DFT results

## MgLaPd2Al (space group P4/nmm)
hybrid DFT (HSE06) results
calculated band gap: 0.00 eV